[PET-OMat-S (machine-learned potential)] ZrPt2NiGe4 in Pm, #6: bulk modulus = 120 GPa
[MS2] NiAs-type TiAs, -0.8% biaxial strain in the (0001) plane: mean atomic volume = 17.2 Å³/atom
[MACE-MPA-0 (machine-learned potential)] EuZrO2Cl2 in P4mm, #99: lowest zone-centre optic mode frequency (negative when imaginary) = -91.41 1/cm
[PBE] Nb4CrN5 in C2/m, #12: enthalpy of formation = -0.84 eV per atom